ZrSi$_{2}$ in Cmcm, orthorhombic, zirconium antisite on the silicon site paired with silicon interstitial, lowest such form found by r²SCAN + dilute-defect thermodynamics with r²SCAN vibrations (remark: not checked against measurements) -> log10 of the equilibrium defect concentration per lattice site at 400 °C in the stoichiometric crystal -43.0, base-10 logarithm of the equilibrium number of defects per lattice site at 400 °C in off-stoichiometric material with 0.2 at.% excess silicon -48.7, base-10 logarithm of the equilibrium number of defects per lattice site at 400 °C in off-stoichiometric material with 0.2 at.% excess zirconium -31.5